First-principles data

According to r2SCAN+rVV10, SrSnSe$_3$ (Pnma) (temperature: 300 K) has a v$_{median}$ of heat carriers along the axis of smallest κ of 1.6 km s⁻¹ and a median relaxation time of heat-carrying phonons along the lowest-κ direction of 11 ps. At the r2SCAN+rVV10 level, K$_2$SnAs$_2$S$_6$ (P$\bar{3}$) (temperature: 600 K) shows a median velocity of phonons carrying heat along the best-conducting direction of 1.7 km s⁻¹ and a median τ of heat-carrying phonons along the κ$_{max}$ direction of 2.4 ps. According to r2SCAN+rVV10, ZrSn2Se4 (Pbam) (at 300 K) has a median velocity of phonons carrying heat along the best-conducting direction of 1.7 km s⁻¹ and a median τ of heat-carrying phonons along the κ$_{max}$ direction of 4.3 ps. At the r2SCAN level, Dy$_2$S$_3$ (dysprosium(III) sulfide) (Pnma) (temperature: 300 K) shows a median velocity of phonons carrying heat along the best-conducting direction of 1.6 km s⁻¹ and a median τ of heat-carrying phonons along the κ$_{max}$ direction of 7.1 ps. At the r2SCAN level, β-vanadyl phosphate (Pnma) (temperature: 600 K) shows a median velocity of phonons carrying heat along the best-conducting direction of 2.8 km s⁻¹ and a median τ of heat-carrying phonons along the κ$_{max}$ direction of 1.3 ps. According to r2SCAN+U, AgMnO$_2$ (C2/m) (temperature: 600 K) has a median velocity of phonons carrying heat along the best-conducting direction of 3.4 km s⁻¹ and a median τ of heat-carrying phonons along the κ$_{max}$ direction of 3.1 ps. At the r2SCAN level, CaV2O6 (C2/m) (at 300 K) shows a median velocity of phonons carrying heat along the best-conducting direction of 3.2 km s⁻¹ and a median τ of heat-carrying phonons along the κ$_{max}$ direction of 1.2 ps. According to r2SCAN+rVV10, BaAu$_2$SiS$_4$ (I222) (temperature: 600 K) has a v$_{median}$ of heat carriers along the axis of smallest κ of 0.93 km s⁻¹ and a median relaxation time of heat-carrying phonons along the lowest-κ direction of 7.2 ps. According to r2SCAN+U, SrV$_3$O$_7$ (Pnma) (temperature: 300 K) has a median velocity of phonons carrying heat along the best-conducting direction of 2.4 km s⁻¹ and a median τ of heat-carrying phonons along the κ$_{max}$ direction of 5.7 ps. At the r2SCAN level, Ca$_3$Ga$_2$P$_4$ (Pnnm) (temperature: 600 K) shows a v$_{median}$ of heat carriers along the axis of smallest κ of 2.2 km s⁻¹ and a median relaxation time of heat-carrying phonons along the lowest-κ direction of 6.1 ps. According to r2SCAN, KSrNb$_2$O$_6$F (Immm) (temperature: 300 K) has a v$_{median}$ of heat carriers along the axis of smallest κ of 1.6 km s⁻¹ and a median relaxation time of heat-carrying phonons along the lowest-κ direction of 9.9 ps. According to r2SCAN, CaPtIrO$_6$ (P$\bar{3}$1c) (temperature: 600 K) has a v$_{median}$ of heat carriers along the axis of smallest κ of 1.3 km s⁻¹ and a median relaxation time of heat-carrying phonons along the lowest-κ direction of 7.8 ps. At the r2SCAN level, BaB$_2$S$_4$ (Cc) (temperature: 300 K) shows a v$_{median}$ of heat carriers along the axis of smallest κ of 2.0 km s⁻¹ and a median relaxation time of heat-carrying phonons along the lowest-κ direction of 9.1 ps. According to r2SCAN+rVV10, GdOBr (gadolinium oxybromide) (P4/nmm) (temperature: 300 K) has a median velocity of phonons carrying heat along the best-conducting direction of 2.0 km s⁻¹ and a median τ of heat-carrying phonons along the κ$_{max}$ direction of 8.6 ps. At the r2SCAN level, Na$_2$Fe$_2$OSe$_2$ (I4/mmm) (temperature: 300 K) shows a v$_{median}$ of heat carriers along the axis of smallest κ of 1.6 km s⁻¹ and a median relaxation time of heat-carrying phonons along the lowest-κ direction of 9.9 ps. At the r2SCAN+rVV10 level, rhombohedral antimony telluride (temperature: 300 K) shows a v$_{median}$ of heat carriers along the axis of smallest κ of 0.87 km s⁻¹ and a median relaxation time of heat-carrying phonons along the lowest-κ direction of 34 ps.